{"compound": "gaseous Fe(allyl)", "system": "name: (allyl)iron", "method": "binary-encounter-Bethe (BEB) theory on Hartree-Fock orbitals with an ωB97M-V threshold", "remark": "not checked against measurements; Hartree-Fock's electronic state may differ from DFT's; a ground state's spin is unsure", "k_ion (Maxwellian electrons, kBT = 2 eV) [m³/s]": 1.5e-15, "k_ion (Maxwellian electrons, kBT = 3 eV) [m³/s]": 6.5e-15, "k_ion (Maxwellian electrons, kBT = 5 eV) [m³/s]": 2.6e-14, "k_ion (Maxwellian electrons, kBT = 10 eV) [m³/s]": 9.8e-14}